DFT results

Crystal; Symmetry; Case; Method; Remark; Local moment on the Sc atom (charge +1, in its PAW sphere) [μB]
ferroelectric LiTaO3; R3c; Sc on Ta's site; r²SCAN; this charge state isn't settled; -0.01